kotulskite (PdTe) (P63/mmc) was studied in PBEsol+SOC, where its density of states within about 0.4 eV of the Fermi energy equals 0.537 states/eV per atom. Within DFT (r2SCAN), Ru2V5Ta5 (Pmmm, #47) (superlattice, 1/1 stacking) is found to have a density of states within about 0.4 eV of the Fermi energy of 0.929 states/eV per atom. InZrHfMg (Pmmm, #47) (superlattice, 2/2 stacking) was studied in HISS, where its density of states within about 0.4 eV of the Fermi energy equals 0.627 states/eV per atom. Within DFT (PBEsol), MnCoN2 (P-4m2) (1 + 1 superlattice) is found to have a density of states within about 0.4 eV of the Fermi energy of 0.787 states/eV per atom. Within LAK, PbSnPd6 (R-3m, #166) (superlattice, 2/2 stacking) (remark: doubtful: the k-mesh, or the interpolation on it, may be too coarse) is found to have a density of states within about 0.4 eV of the Fermi energy of 0.391 states/eV per atom. TiSeS (R-3m, #166) (superlattice, 4/4 stacking) was studied in GFN1-xTB (tight binding), where its density of states within about 0.4 eV of the Fermi energy equals 1.594 states/eV per atom. FeB-type TiSi (Pnma) was studied in MGGAC, where its density of states within about 0.4 eV of the Fermi energy equals 0.359 states/eV per atom. Within MS2, Hf2C (P-3m1, #164) is found to have a density of states within about 0.4 eV of the Fermi energy of 0.701 states/eV per atom. Al3CuAg2W2 (P4mm, #99) was studied in DFT-LDA (remark: doubtful: the average over energy may be far from the value at the Fermi level itself, and can even change the other way), where its density of states within about 0.4 eV of the Fermi energy equals 0.609 states/eV per atom. TiRh4Zn2Al (P4/mmm) was studied in DFT (PBEsol), where its density of states within about 0.4 eV of the Fermi energy equals 0.241 states/eV per atom. Within AM05, PbLu3C (Pm-3m, #221) is found to have a density of states within about 0.4 eV of the Fermi energy of 0.413 states/eV per atom. Nb2C (P-3m1, #164) was studied in hybrid DFT (HSE06), where its density of states within about 0.4 eV of the Fermi energy equals 0.278 states/eV per atom. PtIrW2 (Pmm2, #25) (superlattice, 1/1 stacking) was studied in DFT-LDA, where its density of states within about 0.4 eV of the Fermi energy equals 0.552 states/eV per atom. Ga2Al2CoFe2 (Cmm2, #35) (superlattice, 2/2 stacking) was studied in OFR2 (remark: doubtful: the average over energy may be far from the value at the Fermi level itself, and can even change the other way), where its density of states within about 0.4 eV of the Fermi energy equals 0.656 states/eV per atom. Within DFT (r2SCAN), AuSn (P6/mmm, #191) (superlattice, 2/2 stacking) is found to have a density of states within about 0.4 eV of the Fermi energy of 0.470 states/eV per atom. Within vdW-DF-cx, Ni2PtIr3 (P3m1, #156) is found to have a density of states within about 0.4 eV of the Fermi energy of 1.484 states/eV per atom, a spin polarisation near the Fermi level of -22.25 % and a largest atomic spin magnetic moment of 0.663 μB.